Computed values

3R-ScAgO₂ by HSE06 => energy of formation -2.39 eV per atom
RbB₂F₇ (Pc, No. 7) by r2SCAN+rVV10 => energy of formation -3.17 eV per atom
perovskite lanthanum yttrium oxide by r2SCAN => energy of formation -3.76 eV per atom
PtSrN (P4₂/mmc, No. 131) by rev-vdW-DF2 => energy of formation -0.80 eV per atom
PbI₂ (lead(II) iodide) (Pmma, No. 51) by r2SCAN+rVV10 => energy of formation -0.71 eV per atom [measured: PbI2 (P-3m1): formation enthalpy = -41.9 kcal/mol, or -0.606 eV/atom (298 K)]
Rb₃C₆H₂ (R-3m, No. 166) by r2SCAN+rVV10 => energy of formation -0.13 eV per atom
ZnNaRbTe₂ (C2/c, No. 15) by r2SCAN+rVV10 => energy of formation -0.92 eV per atom
TaLiN₂ (R-3m, No. 166) by r2SCAN+rVV10 => energy of formation -1.27 eV per atom
ordered Sr₀.₅Ca₀.₅SiP₂ (I-4, No. 82) by r2SCAN+rVV10 => energy of formation -0.81 eV per atom
CuTiSi (Pnma, No. 62) by r2SCAN+rVV10 => energy of formation -0.58 eV per atom
Nb2CS2 (R-3m) by r2SCAN+rVV10 => energy of formation -1.05 eV per atom
HfCl₄ (hafnium tetrachloride) (P2/c, No. 13) by r2SCAN+rVV10 => energy of formation -2.17 eV per atom [measured: formation enthalpy = -237 kcal/mol (298 K)]